First-principles data

[r2SCAN meta-GGA] InHfZr4N4 in Cm: volume = 14.7 Å³/atom
[HSE06 hybrid DFT] Y4AgAl3, slab cut parallel to the (110) plane, ~10 Å thick, outermost Al replaced by Cd: density of states N(E) averaged over approximately E_F ± 0.2 eV = 0.638 states/eV per atom
[GGA-PBEsol] FePdAl2 in P4/mmm, Si substituting for Al, 1 in 16: density of states N(E) averaged over approximately E_F ± 0.4 eV = 0.380 states/eV per atom
[HSE06 hybrid DFT] Cr3Si-type Nb3Pt, yttrium-on-niobium substitution, 1/24 substitution: ΔE_sub = 0.67 eV